Calculated properties

SevenNet-0 (machine-learned potential) predicts that tetragonal CoRuGeSi (P4mm, #99) has a formation energy of -0.33 eV atom⁻¹.

r2SCAN meta-GGA gives trigonal AlWZrC (P-3m1, #164) (P3m1 order with 17% unlike pairs) a formation energy of -0.40 eV atom⁻¹.

r2SCAN meta-GGA predicts that rhombohedral NbZrCN (R3m, #160) has a formation energy of -1.29 eV atom⁻¹.

r2SCAN+rVV10 gives B20 MnSi (remark: doubtful: it includes the strain energy of another functional's geometry) a formation energy of -0.37 eV atom⁻¹. As measured, MnSi (P213) has a formation enthalpy of -58.8 kJ/mol (298 K).

DFT (PBE) predicts that orthorhombic VSn11O24 (Pmm2, #25) has a formation energy of -1.53 eV atom⁻¹.

r2SCAN+rVV10 predicts that SnBiSbSe4 (R3m) has a formation energy of -0.37 eV atom⁻¹.

r2SCAN meta-GGA predicts that tetragonal Ta3Ca2NaO10 (P4/mmm, #123) has a formation energy of -3.07 eV atom⁻¹.

DFT (PBE) gives monoclinic Na2H2AsI (Pm, #6) a formation energy of -0.44 eV atom⁻¹.

PET-OMAD-S (machine-learned potential) predicts that AgSr2CBr (P4/mmm) has a formation energy of -0.43 eV atom⁻¹.

PBE+U predicts that rhombohedral Cr3LaB4O12 (R32, #155) has a formation energy of -2.85 eV atom⁻¹.

DFT-LDA predicts that Ge7Se6Te (C2/m) (remark: doubtful: it includes the strain energy of another functional's geometry) has a formation energy of -0.21 eV atom⁻¹.

rVV10 gives BAl5N5As (P3m1) a formation energy of -0.96 eV atom⁻¹.